Compound, Space group, System, Method, Remark, Result
BaAuBi, P63/mmc, -, PET-OMAD-S (machine-learned potential), -, bulk modulus 41 GPa
MoVTe2Se2, P3m1, -, rev-vdW-DF2, -, density of states within about 0.4 eV of the Fermi level 0.362 states/eV per atom; spin polarisation near the Fermi level -21.45 %; largest spin moment on one atom 0.780 μB
HfZrN2, P-6m2, -, DFT (PBE), -, volume 11.9 Å³ per atom
InPN₂, -, sheet, DFT-LDA, doubtful, work function 4.40 eV